Computed values

At the DFT (PBEsol) level, SnGe₄Se₄Te [No. 160] shows a volume of 23.6 Å³ per atom. According to HSEsol, Mn6Cu5AuGa6 [C2/m] (close pair) has a density of states within about 0.4 eV of the Fermi level of 0.316 states/eV per atom, a spin polarisation near the Fermi level of -49.73 %, a net spin moment of the cell of 45.83 μB and a largest spin moment on one atom of 4.085 μB.